Calculated properties

When trigonal ordered WS1.5Se0.5 (space group P3m1) (+1% biaxial strain parallel to (0001)) is calculated with GW (G0W0@PBE) (remark: doubtful), the computed electronic band gap is 1.24 eV. When tetragonal RuFe2Pd (space group P4/mmm) (+0.75% biaxial strain parallel to (100)) is calculated with MACE-MPA-0 (machine-learned potential) (remark: not the ground state), the V/N is 13.7 Å^3/atom. When B2 YZn (space group Pm-3m) (+2% biaxial strain in the (111) plane) is calculated with r²SCAN (remark: without LO-TO splitting), the maximum zone-center phonon frequency (no LO-TO splitting) is 152 cm^-1. We ran PET-OMat-S (machine-learned potential) on monoclinic Hf5N5O2 (space group C2/m) (+1.6% biaxial strain parallel to (001)) and found that its V/N is 11.9 Å^3/atom. When monoclinic Ge2OF2 (space group C2/m) (-0.5% biaxial strain parallel to (001)) is calculated with r2SCAN+rVV10, the V/N is 15.4 Å^3/atom. We ran GGA-PBE on hexagonal BSbO4 (space group P6_422) and found that its minimum optical phonon frequency ω_min at the Γ point (imaginary modes negative) is -144.2 cm^-1, its average electronic part of the relative permittivity is 3.507, its isotropically averaged refractive index n(λ → ∞) is 1.873 and its Δn (n_e − n_o) is 0.086. When monoclinic Pb2P2S7 (space group C2) (+0.5% strain applied along the [001] axis) is calculated with GGA-PBE, the computed electronic band gap is 1.68 eV. We ran r²SCAN on rhombohedral ReMnPt4Ga2 (space group R-3m) and found that its net spin moment is 0.80 μ_B/atom. We ran HSE on a free-standing 2D crystal of GeSe (uniaxial ε = +3% along the shortest lattice translation) (remark: doubtful: the k-points may have missed a band edge, or a crossing of bands) and found that its computed smallest direct gap is 1.369 eV. When rhombohedral KLaNBr (space group R3m) (+1.6% biaxial (11-20) strain at constant perpendicular cell length) is calculated with AM05, the computed electronic band gap is 2.06 eV. When cubic CaCdCo4O8 (space group F-43m) is calculated with HSE, the computed smallest direct gap is 3.670 eV. We ran WC on a free-standing 2D crystal of SnO (uniaxial ε = -0.5% along the shortest lattice translation) and found that its ionization potential (IP) is 5.33 eV.